First-principles data

Task: estimate the r²SCAN result for α-In₂Se₃-type monolayer Ga₂SSe₂ (S-Ga-Se-Ga-Se, bottom to top) (relaxed from polar initial positions, fourfold metal on the lower side, sixfold on the upper) (remark: not checked against measurements).
Answer: cell parameter a 3.725 Å, vertical distance between the topmost and bottommost atoms 6.18 Å, middle anion height relative to the mean metal height, up positive 0.356 Å, OOP 2D polarization (positive when pointing up) -10.07 pC/m and step in the planar-averaged electrostatic potential, upper vacuum minus lower -1.138 V

Q: What does optB86b-vdW give for a bilayer of GaSe-type GaInS2 (S-Ga-In-S from the bottom) on GaSe-type GaInS2 (S-In-Ga-S from the bottom) sliding from AbbA BaaB to AbbA CbbC stacking (stacking order: bottom → top, anions: uppercase) (remark: not checked against measurements)?
A: The lattice constant (fixed at the monolayer value) is 3.724 Å and the peak interlayer shear stress (out of AbbA CbbC stacking) is 374 MPa.

Task: estimate the optB86b-vdW result for the AbBcA BaCcB → AbBcA CbAaC slide of an α-In₂Se₃-type In₂S₃ bilayer, upper layer fourfold side up, lower fourfold side down (+4% equibiaxial strain, bottom-up stacking notation, uppercase anions) (remark: not checked against measurements).
Answer: unit-cell parameter frozen at the single-layer value for the imposed strain 4.038 Å, change in the vacuum-to-vacuum electric potential difference, top minus bottom 18.3 mV, half the magnitude of the change in 2D out-of-plane polarization on switching 0.081 pC/m, maximum shear stress along the interlayer sliding path 476 MPa, 2D elastic tensor component C11 of one layer 59.5 N/m and 2D elastic tensor component C12 of one layer 21.6 N/m

Q: What does DFT-LDA give for the ZrSSe/ZrSe₂ heterobilayer (ZrSSe on top, ordered S-Zr-Se from the bottom) under interlayer sliding from AbC AcB to AbC BaC stacking (bottom-up stacking notation, uppercase anions, strained into a commensurate 1×1 cell) (remark: not checked against measurements)?
A: The cell parameter a is 3.682 Å.

Task: estimate the optB86b-vdW result for a bilayer of PtSSe (Se-Pt-S from the bottom) on GaS sliding from AbbA BaC to AbbA CbA stacking (bottom-up stacking notation, uppercase anions, strained into a commensurate 1×1 cell) (remark: not checked against measurements).
Answer: cell parameter a 3.608 Å, change in the vacuum-to-vacuum electric potential difference, top minus bottom -63.9 mV and half the magnitude of the change in 2D out-of-plane polarization on switching 0.283 pC/m

Task: estimate the optB86b-vdW result for a bilayer of GaSe-type GaInS2 (S-Ga-In-S from the bottom) on HfSe2 sliding from AbC AccA to AbC BaaB stacking (bottom-up stacking notation, uppercase anions, strained into a commensurate 1×1 cell) (remark: not checked against measurements).
Answer: cell parameter a 3.726 Å, change in the vacuum-to-vacuum electric potential difference, top minus bottom -76.9 mV and half the magnitude of the change in 2D out-of-plane polarization on switching 0.341 pC/m

Q: What does r²SCAN give for 1L-Al₂Te₃ (α-In₂Se₃ type) (relaxed from polar initial positions, fourfold metal on the lower side, sixfold on the upper) (remark: not checked against measurements)?
A: The cell parameter a is 4.103 Å, the vertical distance between the topmost and bottommost atoms is 6.84 Å, the middle anion height relative to the mean metal height, up positive is 0.423 Å, the OOP 2D polarization (positive when pointing up) is -12.58 pC/m and the step in the planar-averaged electrostatic potential, upper vacuum minus lower is -1.421 V.

Q: What does r²SCAN+rVV10 give for a parallel bilayer of GaSe-type AlS on PtS2 sliding from AbC AbbA to AbC BccB stacking (bottom-up stacking notation, uppercase anions, strained into a commensurate 1×1 cell) (remark: not checked against measurements)?
A: The cell parameter a is 3.542 Å, the biaxial lattice strain on PtS₂ is 0.41 %, the biaxial strain of the GaSe-type AlS layer is -0.42 %, the change in the vacuum-to-vacuum electric potential difference, top minus bottom is -107.8 mV, the half the magnitude of the change in 2D out-of-plane polarization on switching is 0.477 pC/m and the interlayer binding energy (in AbC BccB stacking) is 16.28 meV/Å².